Computed values

Formula; Symmetry; Method; Magnetic moment per atom [μB/atom]
Ag8In3; C2/m; DFT-r2SCAN; 0.00